Computed values

[rev-vdW-DF2] α-Al2O3(0001) (hydroxylated, bridging OH: 15.3 nm⁻²), band of the O-H stretch of OH bonded to two Al (one mode per cell) at the reacting site after the step O-H* + MoOCl4 → O-MoOCl3* + HCl, 1.4 nm² supercell (remark: such values missed their lab check in r2SCAN+rVV10; the product may have lower forms): harmonic wavenumber = 3697 cm-1
[rev-vdW-DF2] hydroxylated monoclinic HfO2(001), with 7.6 bridging OH per nm², band of the O-H stretch of OH bonded to two Hf (4 modes per cell) at the reacting site before the step O-H* + HfCl4 → O-HfCl3* + HCl, 1.1 nm² cell (remark: such values missed their lab check in r2SCAN+rVV10): harmonic wavenumber (intensity-weighted mean) = 3699 cm-1
[GGA-PBEsol] OH-terminated α-cristobalite SiO2(101) with 4.9 single Si-OH groups per nm², band of the bend of OH bonded to Si (mixed with the motion of the slab's own bonds; the 2nd highest in wavenumber of 3 such; one mode per cell) at the reacting site before the step Hf-O-H* + ZrCl4 → Hf-O-ZrCl3* + HCl (earlier: HfCl4 binds at O-H and loses Cl as HCl, then H2O replaces the grafted group's Cl with OH, releasing HCl (three times)), 1.6 nm² supercell (remark: such values missed their lab check in r2SCAN+rVV10): harmonic wavenumber = 991 cm-1
[HSE06 at r²SCAN's lattice] β-Si3N4, carbon-titanium pair (C(Si)–Ti(Si)), charge 0, Cs symmetry, local vibrational mode: the 2nd highest of 2, mostly of atoms other than the defect's C, in a phonon gap (remark: its lab check passed, but had no case like this; may lie within the host's longitudinal optical band): harmonic wavenumber = 785 cm-1
[GGA-PBEsol] Si(110) covered with hydrogen except at the reacting site, band of the Si-H stretch of SiH bonded to three Si (2 modes per cell) at the reacting site before the step SiH2Cl2(g) → SiHCl2* + H* (at two bonded surface atoms (bare Si and bare Si)), 1.3 nm² supercell: harmonic wavenumber (intensity-weighted mean) = 2073 cm-1
[ωB97X-D3(BJ)] gaseous GaI3⁻, doublet, anion of: gallium triiodide: harmonic wavenumber (mode 1 of 6 in ascending order) = 49 cm-1, harmonic wavenumber (mode 2 of 6 in ascending order) = 49 cm-1, harmonic wavenumber (mode 3 of 6 in ascending order) = 74 cm-1, harmonic wavenumber (mode 4 of 6 in ascending order) = 180 cm-1, harmonic wavenumber (mode 5 of 6 in ascending order) = 222 cm-1, harmonic wavenumber (mode 6 of 6 in ascending order) = 222 cm-1
[PBEsol at r²SCAN's lattice] monoclinic ZnGaInO4 (space group P2/m), magnesium-hydrogen pair (Mg(Zn)–H(i)), Ga and Zn ordered in rows, charge +1, C1 symmetry, local vibrational mode: the 2nd highest of 3, a bend or wag of H across its bond to O: harmonic wavenumber = 863 cm-1
[r²SCAN+rVV10] H:Si0.5Ge0.5(100)-2×1 with both atoms of every dimer singly H-terminated, band of the symmetric C-H stretch of CH3 bonded to Si (3 modes per cell) at the reacting site after the step Si-H* + SiMe3(NMe2) → Si-SiMe3* + HNMe2, 1.2 nm² supercell (remark: one random arrangement of the alloy; the product may have lower forms): harmonic wavenumber (intensity-weighted mean) = 3007 cm-1, anharmonic wavenumber (Morse estimate) = 2878 cm-1, harmonic wavenumber with D in place of H = 2160 cm-1
[r²SCAN] β-Ga2O3 (space group C2/m), P on Ga's site, charge +2, at a 4-fold site of Ga, Cs symmetry, local vibrational mode: the 3rd highest of 4 (remark: its lab check passed, but had no case like this): harmonic wavenumber = 960 cm-1, harmonic wavenumber (¹⁸O in place of ¹⁶O at an O 1.55 Å from the defect's P) = 947 cm-1
[GGA-PBEsol] GaN(0001) surface with 75% of the surface Ga sites terminated by NH2 and 25% by NH3, band of the rock of NH3 bonded to Ga (mixed with the wag of NH2 bonded to Ga; the higher in wavenumber of 2 such; 3 modes per cell), 1.0 nm² supercell (remark: the slab has an unscreened polarization field): harmonic wavenumber (intensity-weighted mean) = 953 cm-1
[r²SCAN+rVV10] Ge(100)-(2×1) with 0.5 ML SH and 0.5 ML H (one of each on every dimer, SH all on one side of the row), band of the S-H stretch of SH bonded to Ge (4 modes per cell), 1.3 nm² supercell: harmonic wavenumber (intensity-weighted mean) = 2587 cm-1, anharmonic wavenumber (Morse estimate) = 2469 cm-1, harmonic wavenumber with D in place of H = 1858 cm-1
[PBEsol at r²SCAN's lattice] sinoite (Si2N2O), vacancy-hydrogen pair (V(Si)–H(i)), charge -3, C1 symmetry, local vibrational mode: the only one, mainly a stretch of O-H (remark: rough, as the stretch pulls hard on its neighbours): harmonic wavenumber = 2465 cm-1
[r²SCAN+rVV10] AlN(10-10), with one NH2 on each top Al and one H on each top N, band of the antisymmetric Al-N stretch of NH bonded to three Al (mixed with the skeletal bend at NH bonded to three Al; one mode per cell) at the reacting site after the step N-H* + HfCl4 → N-HfCl3* + HCl, 0.9 nm² cell (remark: noisy force constants; the product may have lower forms; less sure, as it couples to atoms that were held): harmonic wavenumber = 700 cm-1